Calculated properties

ε1-Cu3Ge [Pmmn], (001) surface, slab: large
functional: DFT (r2SCAN)
adsorption energy of O by r2SCAN: 0.87 eV

lanthanum nickel silicide La3Ni4Si4 [Immm]
functional: DFT (r2SCAN)
remark: −2.35 eV on another face
adsorption energy of O by r2SCAN: -2.084 eV